Simulation summary

Crystal  Symmetry  Functional  Remark  Electron effective mass m* [mₑ]
YNbO4  C2/m  GAM  -  1.34
cubic perovskite CdCl3Cs  -  LDA  -  0.24
hexagonal CsLiSe  P-6m2  r²SCAN  -  0.33
trigonal GaGeIO6  P312  LDA  doubtful  0.86
Zn2FeH6  Fm-3m  PBEsol  -  0.73
tetragonal HgKLiTe2  I-4m2  LDA  -  0.07
CsRb2MgCl5  Immm  PBEsol  -  0.41
cubic H6Rb2Si  Fm-3m  PBEsol  -  0.43
Ga3AlSb2As2  Pmm2  HSE06  doubtful  0.14
NaLiAu2Pb2Te4  P2  optB86b-vdW  -  0.28
Li2HgSiSe4  I-42m  r²SCAN  -  0.19
monoclinic ordered SrAl1.5Ga0.5S2Se2  Pm  r²SCAN  -  0.70